DFT results

C1 In1 O1 Y1 [P6$_3$mc] / GGA-PBEsol / electron effective mass 0.27 m_0
TaWNb2P4 [Fmm2] / PET-OMat-S (machine-learned potential) / bulk modulus K 195 GPa
La4Au2Zn3Ag3 [Fmm2] / r2SCAN meta-GGA (remark: doubtful: the cell and its end members may not have kept one structure) / E$_{mix}$ (ref. La$_2$AuAg$_3$ and La$_2$AuZn$_3$, both Pmm2) -13.02 meV per atom
Al1 Ca1 La1 Si1 [Amm2] / TASK / electronic density of states near the Fermi level (within about 0.4 eV) 0.411 states/eV per atom